[r²SCAN] ZrPd2Cu (1 1 0) surface (I4/mmm): γ_surf = 2.00 J/m2
[r2SCAN+rVV10] Na3BN2 (1 0 -2) surface (P21/c): γ_surf = 0.67 J/m2
[r²SCAN] Ta3B4 (1 5 0) surface (Immm): γ_surf = 2.90 J/m2
[r2SCAN+rVV10] MnAlCl6 (C2), (11-1) surface: γ_surf = 0.23 J/m2
[r2SCAN+rVV10] AgHg2BS4 (1 0 3) surface (I-4) (remark: perhaps lowered by a distortion): γ_surf = 0.45 J/m2
[r²SCAN] Ti2Mo2C3 (1 0 1) surface (C2/m): γ_surf = 2.21 J/m2
[r2SCAN+rVV10] beta-SbBr3 (1 2 1) surface: γ_surf = 0.17 J/m2
[r2SCAN+rVV10] Sr4Bi2O (1 1 0) surface (I4mm): γ_surf = 0.74 J/m2
[r2SCAN+rVV10] AgHg7In32Se24 (0 0 1) surface (P1): γ_surf = 0.43 J/m2
[r²SCAN] Ba4Mg(CN2)4F2 (1 0 -1) surface (P21/c): γ_surf = 0.65 J/m2
[r²SCAN] Heusler Co2HfAl (2 1 0) surface: γ_surf = 2.71 J/m2
[r2SCAN+rVV10] As3Se2 (01-12) surface (R-3m): γ_surf = 0.09 J/m2
[r²SCAN] In(OH)3 (13-41) surface (R-3): γ_surf = 0.85 J/m2
[r²SCAN] ThIr3 (01-12) surface (R-3m): γ_surf = 2.12 J/m2
[r²SCAN] L12 Ni3Cu (1 0 0) surface: γ_surf = 2.32 J/m2
[r²SCAN] LaCuOSe (1 0 2) surface (P4/nmm): γ_surf = 0.60 J/m2
[r2SCAN+rVV10] BeAl2SiN4 (1 1 1) surface (I-42m) (remark: may be polar): γ_surf = 3.47 J/m2
[r²SCAN] TmAlSi (Cmcm), (130) surface: γ_surf = 1.14 J/m2
[r²SCAN] orthorhombic perovskite CaRuO3 (2 0 1) surface: γ_surf = 1.38 J/m2
[r2SCAN+rVV10] Li6Ba2Mg (1 1 -1) surface (C2/m): γ_surf = 0.49 J/m2
[r²SCAN] Ta2Be3 (1 1 0) surface (Cmcm): γ_surf = 3.02 J/m2
[r²SCAN] BiTaO4 (0 1 0) surface (Pnna) (remark: may be polar): γ_surf = 1.56 J/m2
[r²SCAN] Au3Sn (2 1 3) surface (I4/mmm): γ_surf = 0.44 J/m2
[r²SCAN] PbSi26C27 (F-43m), (311) surface (remark: may be polar): γ_surf = 3.56 J/m2
[r²SCAN] Sc4HfN5 (I4/mmm), (110) surface: γ_surf = 1.47 J/m2
[r²SCAN] BaLa2O4 (Fd-3m), (100) surface (remark: may be polar): γ_surf = 1.04 J/m2
[r2SCAN+U+rVV10] CaMoO3 (Pnma), (110) surface: γ_surf = 1.50 J/m2
[r²SCAN] ScMn2Pt9 (1 1 1) surface (P4/mmm): γ_surf = 2.06 J/m2
[r²SCAN] Lu2Fe3Al (02-21) surface (R-3m): γ_surf = 1.75 J/m2
[r²SCAN] Cu4Al (2 0 1) surface (P213): γ_surf = 1.72 J/m2
[r²SCAN] SmPtCd (11-20) surface (P-62m): γ_surf = 1.15 J/m2
[r2SCAN+rVV10] UCo3Si2 (C2/m), (010) surface: γ_surf = 2.47 J/m2